* gas-phase dissociative ionization e⁻ + S(NHMe)(NEtMe) → S(NHMe) + NEtMe⁺ (rearranged) + 2 e⁻: B2GP-PLYP-D3(BJ)//ωB97X-D3(BJ) (remark: not checked against measurements) thermochemical threshold at 0 K 7.22 eV
* the gas-phase dissociative ionization e⁻ + WCl5(thf) → WCl5⁺ + THF + 2 e⁻, thf: tetrahydrofuran: PBE0-D3(BJ)//ωB97X-D3(BJ) (remark: not checked against measurements) thermochemical threshold at 0 K 9.57 eV
* the gas-phase dissociative electron attachment e⁻ + GaH2(hmds) → GaH2⁻ + hmds, hmds: bis(trimethylsilyl)amido: PBE0-D3(BJ)//ωB97X-D3(BJ) (remark: not checked against measurements) thermochemical threshold at 0 K 2.85 eV
* gas-phase ion-pair formation e⁻ + Zr(OMe)4(SMe2) → Zr(OMe)3(SMe2)⁺ + OCH3⁻ + e⁻: ωB97M-V//ωB97X-D3(BJ) (remark: not checked against measurements) thermochemical threshold at 0 K 7.69 eV
* gas-phase ion-pair formation e⁻ + LaCl3(SMe2) → LaCl2(SMe2)⁺ + Cl⁻ + e⁻: CCSD(T)//ωB97X-D3(BJ) (remark: not checked against measurements) thermochemical threshold at 0 K 7.10 eV
* gas-phase electron-impact dissociative ionization e + BH2(NiPr2) → BH(NiPr2)⁺ + H + 2e: B2GP-PLYP-D3(BJ)//ωB97X-D3(BJ) (remark: not checked against measurements) thermochemical threshold at 0 K 10.19 eV
* gas-phase dissociative electron attachment e⁻ + V(NtBu)I3 → V(NtBu)I2 + I⁻: B2GP-PLYP-D3(BJ)//ωB97X-D3(BJ) (remark: not checked against measurements; the double hybrid and the other functionals disagree; spin-contaminated) thermochemical threshold at 0 K 1.01 eV
* gas-phase dissociative electron attachment e⁻ + IrCp(vtms)(CO) → IrCp(CO)⁻ + SiMe3(vinyl), vtms: vinyltrimethylsilane: ωB97M-V//ωB97X-D3(BJ) (remark: not checked against measurements) thermochemical threshold at 0 K 1.17 eV